1. Ga vacancy (V_Ga) near the heterojunction of pseudomorphic Al₀.₂₅Ga₀.₇₅N with GaN(0001), Al₀.₂₅Ga₀.₇₅N side of interface 2, which is the N-polar (000-1) face of GaN, 1.0 Å in, 4 N nearest neighbours: hybrid DFT (HSE06) (remark: one site in one model; this method missed its lab check) defect level above the GaN VBM for a change of charge from -2 to -3 with atoms frozen in the initial-state geometry 2.87 eV, reorganisation energy released in charge state -3 after vertical charge transition from -2 0.74 eV, defect level above the GaN VBM for a change of charge from -3 to -2 with atoms frozen in the initial-state geometry 1.59 eV, reorganisation energy released in charge state -2 after vertical charge transition from -3 0.55 eV, ΔQ (-2/-3) 1.7 amu^½ Å
2. lone Al adatom on stepped Pd(111) at the B step (triangular microfacet): transition-state theory on RPBE with PBEsol's prefactor (remark: the same calculation in r2SCAN+rVV10 missed its lab check on barriers; the adatom is metastable, as it's lower once it enters or rearranges the surface; the slab's magnetism may be an artefact) edge-diffusion jump rate per path along the base of the step at 25 °C 8.6e+07 s⁻¹, edge-diffusion jump rate per path along the base of the step at 100 °C 7.3e+08 s⁻¹, edge-diffusion jump rate per path along the base of the step at 250 °C 8.3e+09 s⁻¹, edge-diffusion jump rate per path along the base of the step at 400 °C 3.2e+10 s⁻¹
3. SiH₂I₂* → SiH₂I* + I* step on Si-terminated Mo₃Si(110) at a CO precoverage of 3.0 nm⁻², simulation cell of 1.35 nm² in the surface plane: r2SCAN+rVV10//rev-vdW-DF2 (remark: the same calculation in rev-vdW-DF2 missed its lab check on clean surfaces' barriers) apparent activation energy relative to the gas-phase reactant -1.75 eV, transition-state destabilisation relative to the clean surface, both energies referenced to the gas (positive = less stable) 0.08 eV
4. Si substituting for Hf at the 180° domain wall on (010) in ferroelectric orthorhombic (Pca2_1) HfO₂, with the tetragonal pattern reversed and the polar layers in register, which is locally Pbca, at -2% biaxial strain across the polar axis, charge 0, defect at (0, 0, 0) of the non-polar parent's cell, one defect per 52 Å² of wall: r2SCAN+rVV10 distance from Si to its nearest bonded neighbour at the lowest-energy domain-wall site 1.69 Å, Bader partial charge of the silicon atom at its most favorable site at the domain wall 3.29 e, minimum Si bond length in the lower-energy domain 1.69 Å, q_Bader(Si) in the preferred domain 3.29 e
5. Si substituting for Ru at the coincidence interface of RuAl(110) with Ta-terminated WC-type TaN(0001), most open Ru site, solute density 1/1.51 nm⁻², coincidence cell 6:10, twist 24.7°, ε(TaN) = 1.6%, -0.5%: DFT (r2SCAN) (remark: not checked against measurements; an idealized interface, with no sites tried inside the TaN; a lower, rearranged form isn't counted) segregation energy from substitutional solution in the RuAl bulk (negative when the solute is bound) -0.05 eV
6. gaseous WPhF5, name: pentafluoro(phenyl)tungsten: binary-encounter-Bethe (BEB) theory on G0W0 levels//ωB97X-D3(BJ) (remark: not checked against measurements) 70 eV total electron ionisation (EI) cross-section 22.3 Å², 100 eV total electron ionisation (EI) cross-section 22.8 Å², 200 eV total electron ionisation (EI) cross-section 19.4 Å², 500 eV total electron ionisation (EI) cross-section 12.2 Å², 1000 eV total electron ionisation (EI) cross-section 7.57 Å²
7. bare (10-10) facet of hexagonal wurtzite ZnO, surface Zn atom (bonded to 3 O, and to O of the adsorbate; 0.1 Å above the adsorbate-free surface's top heavy atom) beside reacted MoO2Cl2 (split into ClMoO2 (on O and Zn) and Cl (on Zn)), at a coverage of 0.75/nm²: HSE06 ΔSCF on r2SCAN+rVV10 geometries (remark: its lab check passed, but had no case like this; its calibration, in a metal, may not carry over; other products may be lower) Zn 2p3/2 binding energy (referenced to the vacuum level of the adsorbate-free surface, calibrated to one measured line) 1026.58 eV
8. monoclinic HfO₂, N_O-Ca_Hf pair, q = +3, 3-coordinate O site, point group C1: HSE06 at r2SCAN's lattice (remark: the structure may be metastable in r2SCAN) N–O separation averaged over 2 neighbours of the defect's nitrogen atom (96-site supercell, single-k-point sampling) 1.391 Å
9. amorphous In-Ga-O with In:Ga = 2:1, In atom (with a share of the trapped electrons; neighbours O at 2.18, 2.22, 2.37, 2.38 and 2.52 Å; nearest metal Ga at 2.72 Å; 3.42 Å from the defect) at an O vacancy holding one H (charge -1; as H on metal; the missing O was bonded to 2 In and 1 Ga; nearest metals Ga at 1.9 Å, In at 2.1 Å, In at 2.3 Å, In at 3.2 Å and Ga at 3.3 Å): r2SCAN ΔSCF (remark: not checked against measurements; a learned potential made the glass; metals trap two of the electrons, and in HSE06 such forms are almost never as stable as charge +1; without the cell's charged background, about 0.2 eV higher per unit of positive charge) ΔBE(In 3d) relative to the In mean in the defect-free film -0.25 eV
10. α-cristobalite SiO2(101) with 4.9 single silanols per nm², reaction O-H* + LaCp3 → O-La(C5H5)2* + CpH (first ligand exchange), 1.63 nm² cell: HSE06-D3(BJ)//r2SCAN+rVV10 (remark: r2SCAN+rVV10 missed its lab check on barriers; the path ends above the lowest product, and the step's own rise may be far lower) effective activation barrier E_eff (maximum height of any state above any preceding state, desorption included) 1.24 eV
11. Mg/Ta co-doped tetragonal Hf₀.₅Zr₀.₅O₂ (P42/nmc) with 3.12% Mg and 6.25% Ta on the cation sites, cell and ions relaxed to zero stress, single Zr₁₅Hf₁₄Ta₂MgO₆₄ SQS cell: r2SCAN+rVV10 (remark: not checked against measurements; the tetragonal cell is distorted, and is tetragonal only on average; the atoms moved further after the cell was relaxed, which leaves some stress) tr(ε∞)/3 4.92
12. rutile GeO₂ [No. 136], Tc_Ge center, charge +1, spin 1, about C2h symmetry, nucleus: Ge with 6 O at 1.87 to 1.95 Å, 3.48 Å from the atom with the most spin, mean of 2 alike: r2SCAN on HSE06 geometries (remark: the ground state is unsure) e²qQ/h of ⁷³Ge 18.0 MHz, net spin within the atom's Voronoi cell 0.004 electrons
13. interstitial B at the coincidence interface of tetragonal MoSi2(110) with TiN(001), 1.06 nm² of interface per solute atom, surface cell ratio 6:12, relative rotation 1.7°, residual TiN strain 2.7% / -3.8%: RPBE (remark: the same calculation in r2SCAN missed its lab check; an idealized interface, with no sites tried inside the TiN) Rice-Wang change in work of separation per solute atom, solute on the TiN fracture surface (negative if embrittling) 2.30 eV
14. amorphous In-Ga-O with In:Ga = 1:5, O atom (bonded to 3 Ga; 3.25 Å from the defect) at an O vacancy (charge +2; the missing O was bonded to 3 Ga; nearest metals Ga at 1.8 Å, Ga at 1.9 Å, Ga at 3.3 Å, Ga at 3.5 Å and Ga at 3.6 Å): HSE06 on r2SCAN geometries (remark: such values missed their lab check; a learned potential made the glass; includes a lasting rearrangement of the glass) ¹⁷O C_Q 7.57 MHz
15. (2×1)-reconstructed Si(100) surface with each dimer atom capped by one Cl, O atom (in CH2O; bonded to C, and to Si of the surface) of reacted HCHO (inserted into a surface Si-Si bond), at a coverage of 0.85/nm²: HSE06 ΔSCF on r2SCAN+rVV10 geometries (remark: other products may be lower) O 1s binding energy (referenced to the vacuum level of the adsorbate-free surface, calibrated to one measured line) 537.35 eV
16. interstitial hydrogen in amorphous gallium zinc oxide (Ga:Zn = 2:1), 168-atom model no. 7: HISS + transition-state theory with r2SCAN prefactors (remark: a learned potential made the glass; the activation energy is too high, to judge by measurements) log10 D (cm²/s) at 100 °C, q = +1 -16.7, log10 D (cm²/s) at 200 °C, q = +1 -13.7, log10 D (cm²/s) at 300 °C, q = +1 -11.8, log10 D (cm²/s) at 400 °C, q = +1 -10.4
17. hexagonal La₂O₃ [No. 164], V_O-Hf_La pair, charge -2, spin 3/2, on the O site with 4 La at a mean 2.39 Å, about C3v symmetry, nucleus: O with 5 La at 2.42 to 2.80 Å, 5.28 Å from the atom with the most spin, mean of 3 alike: hybrid DFT (HSE06) (remark: the ground state is unsure) oxygen-17 hyperfine interaction tensor eigenvalue closest to zero 0.83 MHz, oxygen-17 hyperfine interaction tensor eigenvalue with the middle absolute value 0.91 MHz, oxygen-17 hyperfine interaction tensor eigenvalue farthest from zero 1.33 MHz, core-polarisation term of the isotropic ¹⁷O HFCC -0.17 MHz
18. the aqueous equilibrium [Ga(H2O)6]³⁺ + C5H7NO4²⁻ ⇌ [Ga(C5H7NO4)(H2O)3]⁺ + 3 H2O, ligand, in any protonation state: L-glutamate: LC-ωPBE-D3(BJ)/SMD//B3LYP-D4 with no outer waters (remark: the same calculation in ωB97M-V/SMD missed its lab check; the method's mean absolute error on like measurements is 10.4 log units) common logarithm of the equilibrium binding constant at 25 °C 33.7
19. conversion of adsorbed Ir(acac)(CO)₂ into Ir(CH₃C(O)CC(CH₃)O)(CO)₂* and H* on Ir(111) pre-covered with 15.5 Zn atoms nm⁻², 1.61 nm² cell, acac: acetylacetonate: optB88-vdW//rev-vdW-DF2 (remark: the same calculation in rev-vdW-DF2 missed its lab check on clean surfaces' barriers) transition-state energy relative to the adsorbed reactant 3.00 eV, apparent activation energy relative to the gas-phase reactant 1.91 eV
20. diffusion of the interstitial N along the Σ3 (112)[1-10] symmetric tilt grain boundary in CsCl-type RhAl: RPBE (remark: not checked against measurements) migration barrier along [1-10] 1.34 eV, migration barrier along [11-1] 1.67 eV, lowest-direction migration energy relative to bulk 1.18 eV, migration barrier in the easiest direction minus the bulk's, plus the segregation energy -0.65 eV
21. fluorinated m-HfO₂(-111), F areal density 18.3 × 10¹⁴ cm⁻², reaction Hf(CF3COO)3* + F* → Hf vacancy + HfF(CF3COO)3(g) at a top Hf atom (originally bonded to 6 F; already out on the surface, 6.3 Å from its lattice site), rebuilt surface geometry, in-plane cell area 1.31 nm²: ωB97M-V//r2SCAN+rVV10 (remark: not checked against measurements; includes a rearrangement of the surface; the surface has many rebuilt forms, and lower ones may exist; the surface is metastable, as it has a lower form) energy cost of releasing the etch product from the surface into the gas phase 4.21 eV
22. 3C-CSi, Cu_Si center, charge state -1, 2 unpaired electrons: hybrid DFT (HSE06) (remark: rough, as its electronic state depends on the k-points) on-site force constant of Cu along the softest direction 8.4 eV/Å², on-site IFC of Cu (intermediate axis) 8.4 eV/Å², on-site force constant of Cu along the stiffest direction 13.0 eV/Å²
23. reaction Si2H6* → 2 SiH3* on Si-terminated PtSi(011) (axes b < a < c) precovered with 3.8 CH3 per nm², simulation cell of 1.58 nm² in the surface plane: rev-vdW-DF2 (remark: not checked against measurements) energy of reaction with all species adsorbed separately -1.41 eV
24. orthorhombic molybdenum carbide Mo₂C [No. 60], Cr_Mo center: DFT (r2SCAN) (remark: not checked against measurements) dissolution energy of Cr with elemental bulk Cr and Mo as reference states 0.41 eV
25. monoclinic ZrO2 [P21/c], Rh on Zr's site, charge 0, spin 1/2, about C1 symmetry, nucleus: O with 1 Rh at 1.97 Å and 2 Zr at 2.17 to 2.21 Å, 1.97 Å from the atom with the most spin: r2SCAN on HSE06 geometries (remark: in a test radical the isotropic part was over 25% off the all-electron value) isotropic ¹⁷O hyperfine constant A_iso -15.2 MHz, ¹⁷O anisotropic HFCC A_aniso (A∥ = A_iso + 2A_aniso) -19.5 MHz
26. gaseous SnClI2, name: chlorodiiodotin: binary-encounter-Bethe (BEB) theory on G0W0 levels//ωB97X-D3(BJ) (remark: not checked against measurements) Maxwellian electron-impact ionization rate coefficient at Te = 2 eV 9e-16 m³/s, Maxwellian electron-impact ionization rate coefficient at Te = 3 eV 6.6e-15 m³/s, Maxwellian electron-impact ionization rate coefficient at Te = 5 eV 3.8e-14 m³/s, Maxwellian electron-impact ionization rate coefficient at Te = 10 eV 1.7e-13 m³/s
27. α-Al₂O₃, C_Al center, μ_tot(q = -2) = 1 μB, μ_tot(q = -3) = 2 μB: DFT (r2SCAN) (remark: one charge is never the lowest (negative U); the spin is unsure) ΔQ (-2/-3) 2.19 amu^½ Å, largest atomic displacement between the -2 and -3 charge states 0.37 Å
28. Ru at the coincidence interface of Mo(110) with Si-terminated 3C-SiC(111), one solute atom per 0.84 nm², matched at 6:5 surface cells, rotated by 19.5°, SiC strained by 2.3% and 0.2%: DFT (r2SCAN) (remark: this method missed its lab check; an idealized interface, with no sites tried inside the SiC; includes a transfer of charge that parted faces wouldn't have) Rice-Wang change in work of separation per solute atom, solute on the SiC fracture surface (negative if embrittling) 0.29 eV, areal change in work of separation caused by the solute (negative if embrittling), solute on the SiC fracture surface 0.06 J m⁻²
29. amorphous ZrB₂ with one added P atom, relaxed from the largest voids, site-averaged: RPBE on r2SCAN geometries (remark: not checked against measurements; a learned potential made the glass) incorporation energy with respect to bulk P 0.08 eV
30. amorphous form of In₂O₃, O atom (neighbours In at 2.07 Å (which has 6 O), In at 2.16 Å (6 O), In at 2.19 Å (6 O), In at 2.28 Å (7 O)), melt-quench model no. 6, without defects, 1 eV smearing, energy calibration from the experimental ZnO peak position: r2SCAN with a full core hole (remark: not checked against measurements; a learned potential made the glass) σ_peak (O K-edge absorption, 1st of 2 peaks) 1.41 Mb, O K-edge absorption cross section at the 2nd of 2 peaks 0.93 Mb
31. C [Fd-3m], Fe on C's site, charge +1, 1 unpaired electron: DFT (r2SCAN) Fe self-force constant (same in all directions) 37.0 eV/Å²
32. zinc selenide ZnSe, Ga_Zn center, defect charge +1, concentration 1e20 cm⁻³, carrier-phonon scattering not included: r2SCAN + T-matrix and Boltzmann transport (remark: this method missed its lab check on dopants that give free carriers) lattice thermal conductivity κL at 300 K in the mass-only approximation for defect scattering 18.2 W/m-K